PBE run on Sr4SO3 in Pm-3m, #221 (remark: doubtful: the cell and its end members may not have kept one structure) finished: excess enthalpy over a mechanical mixture of Fm-3m SrO and Fm-3m SrS = 199.9 meV per atom